rhombohedral perovskite LaAlO₃, (Sr_La + Mg_Al) complex by hybrid DFT (HSE06) (remark: a level of Mg_Al–Sr_La may be missing; shallow levels aren't counted) => lowest stable charge -2 e